Calculated properties

Q: What does rVV10 give for Pb substituting for Ta in TaS2 in R-3m (1 in 8)?
A: The substitution energy E$_{sub}$ is 3.68 eV.

Q: What does optB88-vdW give for a (100) slab of monoclinic Ca$_3$PdZn$_8$ in C2/m, no. 12 (13.1 Å slab)?
A: The work function is 2.42 eV.

Task: estimate the r2SCAN meta-GGA result for a (11-20) slab of hexagonal Co$_2$Ni$_2$InSb in P-6m2, no. 187 (8.5 Å slab) (remark: not the ground state).
Answer: magnetic moment 0.75 μ_B/atom

Task: estimate the HISS result for the (100) surface of KCd2F5 in Immm (3.5 Å film).
Answer: EA 2.45 eV